DFT results

Task: estimate the r²SCAN+rVV10 result for an unsupported 6-cation-layer Hf0.5Zr0.5O2 (010) slab cleaved from the antipolar Pbca phase (Miller indices referred to a 10.0 × 5.2 × 5.1 Å cell, alternating Hf and Zr planes, 2 HF adsorbed per 51 Å² cell on each surface) (remark: not checked against measurements; sensitive to the arrangement of H; the k-mesh can miss a band edge).
Answer: electron affinity (from the bulk band edge, face with the higher vacuum level) 3.35 eV and electron affinity (from the bulk band edge, face with the lower vacuum level) 3.28 eV

Q: What does one-shot HSE06 on r²SCAN+rVV10 orbitals and geometries give for an unsupported 8-cation-layer HfO2 (101) slab cleaved from the monoclinic P21/c phase (double-sided H2O adsorption, 3 per side per 41 Å² cell) (remark: not checked against measurements; sensitive to the arrangement of H; the k-mesh can miss a band edge)?
A: The electron affinity (from the bulk band edge, mean of both faces) is 1.06 eV.